MgCrB₄ (space group Immm) was studied in r2SCAN, where its D_calc equals 3.89 g/cm3, its ΔE vs. competing phases equals 29 meV atom⁻¹, its atomisation energy per atom equals 5.25 eV/atom and its N(EF) equals 0.15 per eV per atom.
Within r2SCAN, Ni₃GaTe₂ (space group P6₃/mmc) is found to have a D_calc of 7.89 g/cm3, a ΔE vs. competing phases of 14 meV atom⁻¹, an atomisation energy per atom of 3.85 eV/atom and a N(EF) of 0.64 per eV per atom.
Within r2SCAN, Hf₃HgC₂ (space group P6₃/mmc) is found to have a D_calc of 13.44 g/cm3, a ΔE vs. competing phases of -10 meV atom⁻¹, an atomisation energy per atom of 6.66 eV/atom and a N(EF) of 0.25 per eV per atom.
ScHfTaNbC₄ (space group P2/m) was studied in r2SCAN, where its D_calc equals 9.64 g/cm3, its ΔE vs. competing phases equals -5 meV atom⁻¹, its atomisation energy per atom equals 7.77 eV/atom and its N(EF) equals 0.20 per eV per atom.